Computed values

Within HSE06-D3(BJ)//r2SCAN+rVV10, the etch reaction LaCl3(s) + DME(g) → LaCl3(DME)(g) (DME = 1,2-dimethoxyethane) of bulk LaCl3 crystal in P63/m (remark: only r2SCAN+rVV10 has a lab check's verdict) is found to have an overall reaction energy, normalised to the number of atoms removed of 1.85 eV. Within ωB97M-V//r2SCAN+rVV10, the etch reaction InF3(s) + 2 H2O(g) → InF(OH)2(g) + 2 HF(g) of bulk InF3 crystal in R-3c (remark: only r2SCAN+rVV10 has a lab check's verdict) is found to have an overall reaction energy, normalised to the number of atoms removed of 4.01 eV.